First-principles data

With PBEsol, we obtain for Ti-site vanadium in cubic Al16Ir7Ti6 (#225) (1 out of 6) an electronic density of states near the Fermi level (within about 0.4 eV) of 0.462 states/eV per atom.

Calculations on a neutral Hf-on-Ru antisite in Hf2RuGe2 (P4/mbm) (30-atom cell) with PBEsol yield an electronic density of states near the Fermi level (within about 0.4 eV) of 0.488 states/eV per atom.

Calculations on orthorhombic Cu5GePt2 (#55) with HSE06 yield an electronic density of states near the Fermi level (within about 0.4 eV) of 0.261 states/eV per atom.

With LDA, we obtain for monoclinic AlBa3Ga2Ir3Sr3 (#8) an electronic density of states near the Fermi level (within about 0.4 eV) of 0.770 states/eV per atom.

Calculations on cubic Pt4RuTa (#216) with HSE06 yield an electronic density of states near the Fermi level (within about 0.4 eV) of 0.469 states/eV per atom, a spin polarization ratio near the Fermi energy of -29.04 % and a highest spin moment of any atom of 1.974 μB.

With HSE06, we obtain for a neutral vacancy on the Mo sublattice in tetragonal Ge2MoSi2W (#123) (24-atom supercell) an electronic density of states near the Fermi level (within about 0.4 eV) of 0.134 states/eV per atom.

Calculations on Sn-site Bi in A15 SnTa3 (12.5% Bi-doped) with TASK yield an electronic density of states near the Fermi level (within about 0.4 eV) of 0.824 states/eV per atom.

With vdW-DF3-opt1, we obtain for neutral antisite Rh on the Pt sublattice in hexagonal PtRh3 (#194) (24-atom supercell) an electronic density of states near the Fermi level (within about 0.4 eV) of 1.799 states/eV per atom.

With HSE06, we obtain for AuZn5 (P-62m) an electronic density of states near the Fermi level (within about 0.4 eV) of 0.153 states/eV per atom, a VRH shear modulus G of 52.12 GPa, an isotropic Young's modulus in the Voigt–Reuss–Hill (VRH) scheme of 132.4 GPa, a single-crystal elastic constant C11 of 161.2 GPa, a single-crystal elastic constant C12 of 51.67 GPa and a single-crystal elastic constant C13 of 73.34 GPa.

Calculations on Nb-site Ca in D022 Al3Nb (1 out of 9) with SCAN+rVV10 yield an electronic density of states near the Fermi level (within about 0.4 eV) of 0.201 states/eV per atom.

With HSE06, we obtain for P-site Sb in orthorhombic AuPSr (#71) (1 out of 8) (remark: doubtful) an electronic density of states near the Fermi level (within about 0.4 eV) of 0.073 states/eV per atom.

With PBEsol, we obtain for monoclinic Ca2Nb3O8 (#12) an electronic density of states near the Fermi level (within about 0.4 eV) of 0.289 states/eV per atom.

Calculations on a neutral C-on-Si antisite (site 5 of 5) in Si5C3 (P3m1) (32-atom cell) with GFN1-xTB (tight binding) yield an electronic density of states near the Fermi level (within about 0.4 eV) of 0.207 states/eV per atom.

With LDA, we obtain for P substituting for N (next to 1 Y and 5 Zr) in YZr2N3 (I4/mmm) (1 in 15) an electronic density of states near the Fermi level (within about 0.4 eV) of 0.266 states/eV per atom.

With PBEsol, we obtain for Pd-site Nb in trigonal In3Pd2 (#164) (5.56% Nb-doped) an electronic density of states near the Fermi level (within about 0.4 eV) of 0.351 states/eV per atom.

With HISS, we obtain for monoclinic Ni5Pt3 (#12) an electronic density of states near the Fermi level (within about 0.4 eV) of 0.321 states/eV per atom, a spin polarization ratio near the Fermi energy of -23.53 % and a highest spin moment of any atom of 1.232 μB.

Calculations on cubic BaO3Sc (#221) with LDA yield an electronic density of states near the Fermi level (within about 0.4 eV) of 0.996 states/eV per atom.

Calculations on monoclinic BiMnO6Sr2 (#12) with TASK yield an electronic density of states near the Fermi level (within about 0.4 eV) of 0.117 states/eV per atom, a spin polarization ratio near the Fermi energy of -13.62 % and a highest spin moment of any atom of 3.369 μB.

With PBEsol, we obtain for hexagonal MnPt3 (#194) an electronic density of states near the Fermi level (within about 0.4 eV) of 0.902 states/eV per atom, a spin polarization ratio near the Fermi energy of 37.46 % and a highest spin moment of any atom of 3.702 μB. As measured, MnPt3 (Cu3Au type, Pm-3m) has an ordered moment of 3.6 μB (for Mn, 77 K, neutron diffraction and magnetization).

With HSE06, we obtain for cubic FeMnSi2 (#225) an electronic density of states near the Fermi level (within about 0.4 eV) of 0.477 states/eV per atom.

Calculations on CoNiAl12 (P-1) with PBEsol yield an electronic density of states near the Fermi level (within about 0.4 eV) of 0.406 states/eV per atom and an energy of mixing ΔE_mix (reference states: NiAl6 and CoAl6, both in space group C2/m) of -1.082 meV/atom.

With PBEsol, we obtain for ScTaN2 (P63/mmc) an electronic density of states near the Fermi level (within about 0.4 eV) of 0.045 states/eV per atom.

With HSE06, we obtain for Eu-site Sr in cubic EuInPt4 (#216) (1 out of 4) an electronic density of states near the Fermi level (within about 0.4 eV) of 0.375 states/eV per atom, a spin polarization ratio near the Fermi energy of 21.64 %, a net spin magnetization integrated over the cell of 20.75 μB and a highest spin moment of any atom of 6.874 μB.

Calculations on Pt-site Au (next to 3 Ge, 5 Pt and 2 Si) in monoclinic Ge3Pt6Si (#12) (1 out of 18) with LDA yield an electronic density of states near the Fermi level (within about 0.4 eV) of 0.349 states/eV per atom.

Calculations on a neutral vacancy on the In sublattice in rhombohedral AuIn3S8Sn2 (#160) (28-atom supercell) with HSE06 yield an electronic density of states near the Fermi level (within about 0.4 eV) of 0.122 states/eV per atom.

Calculations on Zn-site Mg in tetragonal Al2CaPtZn (#107) (1 out of 9) with PBEsol yield an electronic density of states near the Fermi level (within about 0.4 eV) of 0.486 states/eV per atom.

With HSE06, we obtain for Mn substituting for Ta in TaS2 (R-3m) (1 in 8) an electronic density of states near the Fermi level (within about 0.4 eV) of 0.338 states/eV per atom, a spin polarization ratio near the Fermi energy of 9.48 % and a highest spin moment of any atom of 4.226 μB.

Calculations on neutral antisite Co on the Si sublattice in orthorhombic CoHfSi (#62) (24-atom supercell) with r²SCAN+rVV10 yield an electronic density of states near the Fermi level (within about 0.4 eV) of 0.682 states/eV per atom.

Calculations on a neutral vacancy on the Mg sublattice in orthorhombic Ag2Ga5Mg (#55) (32-atom supercell) with HSE06 yield an electronic density of states near the Fermi level (within about 0.4 eV) of 0.303 states/eV per atom.

With r2SCAN, we obtain for orthorhombic C2Zr3 (#71) an electronic density of states near the Fermi level (within about 0.4 eV) of 0.436 states/eV per atom, a VRH shear modulus G of 111.8 GPa, an isotropic Young's modulus in the Voigt–Reuss–Hill (VRH) scheme of 273.6 GPa, a ν_H of 0.224, a longitudinal wave velocity of the polycrystalline aggregate of 7.071 km/s and a shear sound speed (polycrystalline) of 4.217 km/s.

With r²SCAN-L, we obtain for a neutral vacancy on the C sublattice (next to 5 Nb and 1 Ta) in tetragonal C2NbTa (#129) (32-atom supercell) an electronic density of states near the Fermi level (within about 0.4 eV) of 0.330 states/eV per atom.

With r2SCAN, we obtain for a neutral vacancy on the Cu sublattice (site 1 of 2) in tetragonal Cu3Ti5 (#123) (32-atom supercell) an electronic density of states near the Fermi level (within about 0.4 eV) of 0.901 states/eV per atom.